Computed values

InSb<sub>2</sub>Te (space group P4/mmm) | r2SCAN+rVV10 | permittivity at 633 nm (ε1): -17 | permittivity at 633 nm (ε2): 23
Al4GeO8 (space group C2/m) | DFT-r2SCAN | mean Bader charge (Al): 2.58 e | mean Bader charge (Ge): 2.58 e | mean Bader charge (O): -1.61 e
Li8CoO5F (space group P1) | DFT-HSE06 | calculated least direct gap: 3.39 eV
Li<sub>2</sub>MnGeBr<sub>6</sub> (space group R3) | r2SCAN+U+rVV10 | hole mass (in the ab plane): 1.7 m_e | hole mass (along c): 3.1 m_e
La<sub>4</sub>P<sub>2</sub>SeBr (space group P2/m) | r2SCAN+rVV10 | wavelength (dip in reflectance): 610 nm | reflectance (dip in reflectance): 8 %
Rh<sub>7</sub>Ir<sub>5</sub> (space group Cmmm) | DFT-r2SCAN | calculated band gap with spin-orbit coupling: 0.00 eV
Y3Sc2S7 (space group Cm) | DFT-r2SCAN | colour CIELAB (L*): 49 | colour CIELAB (a*): -2 | colour CIELAB (b*): -9 | colour CIELAB (C*): 9
MnGaPa<sub>2</sub>O<sub>8</sub> (space group C2/m) | DFT-r2SCAN | hole mass (along a): 1.3 m_e | hole mass (along b): 8.9 m_e
Ti<sub>3</sub>Pd<sub>4</sub>Zn<sub>2</sub> (space group C2/m) | DFT-r2SCAN | permittivity at 633 nm (ε1): 2.9 | permittivity at 633 nm (ε2): 23
Sc4Pd3Ga16 (space group P4/mmm) | DFT-r2SCAN | permittivity at 633 nm (ε1): -0.66 | permittivity at 633 nm (ε2): 33
Pd<sub>5</sub>AuBi<sub>4</sub> (space group I4) | DFT-r2SCAN | field gradient Vzz (Bi): 22.4 ×10²¹ V/m² | field gradient's asymmetry (Bi): 0.89 | quadrupole coupling size (Bi): 228 MHz | highest NQR line (Bi): 35.5 MHz
Sc<sub>4</sub>PtCu<sub>2</sub>Al (space group R-3m) | DFT-r2SCAN | resistivity times mean free path along worst axis: 18.0 ×10⁻¹⁶ Ω m²
FeTa<sub>2</sub>S<sub>4</sub> (space group P-3m1) | r2SCAN+rVV10 | nearest neighbours (Fe–S): 2.45 Å | nearest neighbours (Ta–S): 2.46 Å
Tl<sub>3</sub>Mg<sub>2</sub>Cl<sub>7</sub> (space group Cmmm) | r2SCAN+rVV10 | electron effective mass: 0.68 m_e
Y<sub>2</sub>IrO<sub>6</sub> (space group P4<sub>2</sub>/mnm) | DFT-r2SCAN | sizes of spin moments (with spin-orbit coupling, Ir): 1.07 μB | sizes of spin moments (with spin-orbit coupling, O): 0.15 μB
Cs<sub>3</sub>PtP<sub>2</sub> (space group C2/c) | r2SCAN+rVV10 | unscreened plasma energy of free electrons: 1.56 eV | least unscreened plasma energy over polarisations: 0.35 eV | lowest plasmon: 1.03 eV | width of clear window above plasmon: 0.00 eV | sunlight absorbed by an opaque piece: 73 % | daylight through a 10 nm film: 60 %